Simulation summary

Compound & Symmetry & System & Theory & Result \\
\hline
tetragonal AlGaCoO₄ & P4₁22 & temperature: 600 K & r²SCAN+U & phonon thermal conductivity (κph) 8.7 W m-1 K-1; isotope-pure lattice thermal conductivity (LTC) 8.7 W m-1 K-1; lattice thermal conductivity including grain-boundary scattering (100 nm grains) 5.4 W m-1 K-1; thermal diffusivity α (lattice only) 2.3 mm²/s; isochoric heat capacity Cv 3.79 MJ/(m³ K); heat-capacity-weighted anharmonic linewidth-to-frequency ratio in percent 2.9 \\
monoclinic YKSiS₄ & P2₁ & temperature: 300 K & r2SCAN & phonon thermal conductivity (κph) 1.1 W m-1 K-1; isotope-pure lattice thermal conductivity (LTC) 1.2 W m-1 K-1; lattice thermal conductivity including grain-boundary scattering (100 nm grains) 0.94 W m-1 K-1; thermal diffusivity α (lattice only) 0.78 mm²/s; isochoric heat capacity Cv 1.47 MJ/(m³ K); heat-capacity-weighted anharmonic linewidth-to-frequency ratio in percent 2.8 \\
orthorhombic TaMg₂N₃ & Cmc2₁ & temperature: 600 K & r2SCAN & κph ∥ a 14 W m-1 K-1; κL,b 14 W m-1 K-1; c-axis phonon thermal conductivity kph 17 W m-1 K-1 \\
DyWB4 & Pbam & at 300 K & r2SCAN & κph ∥ a 37 W m-1 K-1; κL,b 33 W m-1 K-1; c-axis phonon thermal conductivity kph 45 W m-1 K-1 \\